First-principles data

SnGeO4 [C2/m], (001) surface plane, thickness t = 7.4 Å / DFT-LDA / electron affinity χ: 5.9 eV
cadmium mercury telluride (CdHgTe2) [Pnma], (001) surface plane, thickness t = 18.0 Å / DFT (PBEsol) / electron affinity χ: 4.1 eV
Ca2Au2PSb [P3m1], (11-20) surface plane, thickness t = 6.7 Å / HSE06 hybrid DFT / electron affinity χ: 3.0 eV
magnesium copper phosphide (MgCuP) [F-43m], (110) surface plane, thickness t = 4.1 Å / DFT (PBEsol) / electron affinity χ: 3.1 eV